First-principles data

B1 aluminium nitride, -2% biaxial strain in the (110) plane; r²SCAN; lowest zone-center optical phonon frequency (negative if imaginary): 494.6 1/cm; average lattice thermal conductivity at 300 K: 110.9 W/(m K); lattice thermal conductivity (κxx + κyy + κzz)/3 at 300 K with one isotope per element: 111.0 W/(m K) [experimental value: unstrained AlN (P63mc): thermal conductivity 180 W/(m K) (ceramic, sintered)]
BaSrBi₂O₂Te₃ (Cm), on the lattice of BaSrBi2O2Se3; MACE-MPA-0 (machine-learned potential); lowest zone-center optical phonon frequency (negative if imaginary): 37.34 1/cm
bismuth oxyselenide (I4/mmm), +2% biaxial strain in the (100) plane; HSE; computed bandgap energy: 0.9 eV
ScSbNi₂O₆ (R3), -1.5% biaxial strain in the (11-20) plane, other dimensions held; HSE (remark: not the ground state); magnetization M: 0.4 μB/atom
magnesium cadmium zinc telluride MgCd₂ZnTe₄ (R3m); HSE; ΔHf: -0.7 eV atom⁻¹
L12 Pd3Sn (Pm-3m), +3.6% biaxial strain in the (001) plane, other dimensions held; r²SCAN; strain energy: 41.55 meV per atom; average in-plane stress (tensile positive): 10.48 GPa
magnesium copper arsenide Mg₂Cu₃As (R3̄m); r²SCAN; ΔHf: -0.2 eV atom⁻¹
BaO₄Br₂ (Ccce); HSE06+BSE; binding energy Eb of the lowest-energy direct exciton: 2.041 eV